Simulation summary

Q: What does r2SCAN+rVV10 give for the (110) facet of orthorhombic SiS₂ in No. 72?
A: The ionization energy is 6.48 eV.

Q: What does r2SCAN meta-GGA give for the (100) facet of rock-salt ScN in No. 225?
A: The ionization energy is 3.69 eV.

Q: What does r2SCAN+U+rVV10 give for the (101) facet of monoclinic CrReOF₅·4H₂O in No. 4?
A: The ionization energy is 5.06 eV.

Task: estimate the r2SCAN meta-GGA result for the (10-10) facet of colquiriite-type CoCaLiF₆ (no spin).
Answer: ionization energy 6.92 eV